{"formula": "Al3B3As4Sb2", "sg": "P3m1", "case": "P substituting for As (P_As) (site 2 of 4), 1 of 12 replaced", "xc": "DFT-r2SCAN", "ΔE_sub [eV]": 0.07}
{"formula": "lead dioxide (PbO2)", "sg": "Pnma", "case": "Re substituting for Pb (Re_Pb), 1 of 8 replaced", "xc": "DFT-PBEsol", "ΔE_sub [eV]": -3.94}
{"formula": "PtNi3CuAl3 intermetallic", "sg": "P4mm", "case": "Pd substituting for Pt (Pd_Pt), 1 of 4 replaced", "xc": "DFT-r2SCAN", "ΔE_sub [eV]": 0.16}
{"formula": "lanthanum palladium arsenide (LaPdAs)", "sg": "P63/mmc", "case": "Ge substituting for As (Ge_As), 1 of 8 replaced", "xc": "DFT-r2SCAN", "ΔE_sub [eV]": 1.04}
{"formula": "NaIBr2", "sg": "P63/mmc", "case": "Se substituting for Br, 1 in 16", "xc": "BLYP", "remark": "doubtful: it includes the strain energy of another functional's geometry", "ΔE_sub [eV]": 1.34}
{"formula": "lutetium tantalate (LuTaO4)", "sg": "P2/c", "case": "Rh substituting for Lu (Rh_Lu), 1 of 4 replaced", "xc": "r²SCAN+D3(BJ)", "ΔE_sub [eV]": 8.86}
{"formula": "TiMnO4", "sg": "I-4m2", "case": "V substituting for Mn, 1 in 5", "xc": "mBEEF", "remark": "doubtful: it includes the strain energy of another functional's geometry", "ΔE_sub [eV]": -1.94}
{"formula": "L12 Pt3Ag", "sg": "Pm-3m", "case": "Mo substituting for Pt (Mo_Pt), 1 of 24 replaced", "xc": "optB88-vdW", "remark": "doubtful: it includes the strain energy of another functional's geometry", "ΔE_sub [eV]": -0.29}
{"formula": "hafnium titanium germanide (HfTi9Ge6)", "sg": "P312", "case": "Al substituting for Ge (Al_Ge), 1 of 12 replaced", "xc": "PET-OMAD-S (machine-learned potential)", "ΔE_sub [eV]": 1.35}
{"formula": "Zn4S3Te", "sg": "Amm2", "case": "Bi substituting for Te, 1 in 4", "xc": "r²SCAN+D3(BJ)", "ΔE_sub [eV]": 2.25}
{"formula": "La2AgIr3Ge4", "sg": "C222", "case": "Ni substituting for Ir (4-fold site), 1 in 9", "xc": "DFT-PBEsol", "ΔE_sub [eV]": 0.16}
{"formula": "francium palladium selenide (Fr2PdSe2)", "sg": "Immm", "case": "As substituting for Se (As_Se), 1 of 14 replaced", "xc": "DFT-PBEsol", "ΔE_sub [eV]": 1.48}
{"formula": "In6PAs2Sb3", "sg": "P1", "case": "Sn substituting for In (Sn_In) (site 5 of 6), 1 of 12 replaced", "xc": "DFT (LDA)", "remark": "doubtful", "ΔE_sub [eV]": 0.48}
{"formula": "scandium hafnium nitride (ScHf4N5)", "sg": "C2/m", "case": "O substituting for N (O_N) (site 1 of 3), 1 of 15 replaced", "xc": "BEEF-vdW", "remark": "doubtful: it includes the strain energy of another functional's geometry", "ΔE_sub [eV]": -1.04}
{"formula": "ScRu2RhGa4 intermetallic", "sg": "R-3m", "case": "Ge substituting for Ga (Ge_Ga) (next to 6 Ga, 3 Rh, 4 Ru and 1 Sc), 1 of 16 replaced", "xc": "DFT-PBEsol", "ΔE_sub [eV]": 0.26}
{"formula": "YGaAl2 intermetallic", "sg": "P4/mmm", "case": "Pb substituting for Al (Pb_Al), 1 of 16 replaced", "xc": "DFT-HSE06", "ΔE_sub [eV]": 0.61}
{"formula": "MgMn2Pd5 intermetallic", "sg": "C2/m", "case": "Ag substituting for Pd (Ag_Pd) (next to 2 Mg, 4 Mn and 6 Pd), 1 of 20 replaced", "xc": "BEEF-vdW", "remark": "doubtful: it includes the strain energy of another functional's geometry", "ΔE_sub [eV]": 0.76}
{"formula": "Sr2Pt4Zn3In", "sg": "P-4m2", "case": "Ga substituting for In, 1 in 4", "xc": "DFT-HSE06", "ΔE_sub [eV]": -0.39}
{"formula": "Hg4S2SeTe", "sg": "Pmm2", "case": "I substituting for Se, 1 in 4", "xc": "AM05", "remark": "doubtful: it includes the strain energy of another functional's geometry", "ΔE_sub [eV]": 0.17}
{"formula": "La3Pt4", "sg": "R-3", "case": "Co substituting for Pt (site 2 of 3), 1 in 16", "xc": "DFT-PBEsol", "ΔE_sub [eV]": 2.22}
{"formula": "calcium copper arsenide (CaCu2As2)", "sg": "P-3m1", "case": "Ge substituting for As (Ge_As), 1 of 18 replaced", "xc": "DFT-PBEsol", "ΔE_sub [eV]": 0.61}
{"formula": "Ta2RuCo5 intermetallic", "sg": "Cmmm", "case": "Zr substituting for Ta (Zr_Ta), 1 of 8 replaced", "xc": "r²SCAN+SOC", "remark": "doubtful: it includes the strain energy of another functional's geometry", "ΔE_sub [eV]": 0.41}
{"formula": "BiTaO4", "sg": "P-1", "case": "Fe substituting for Ta (site 1 of 2), 1 in 4", "xc": "DFT-PBEsol", "remark": "doubtful: the cell isn't fully relaxed", "ΔE_sub [eV]": 7.08}
{"formula": "1T-niobium ditelluride", "case": "Zr substituting for Nb (Zr_Nb), 1 of 9 replaced", "xc": "rVV10", "ΔE_sub [eV]": -1.38}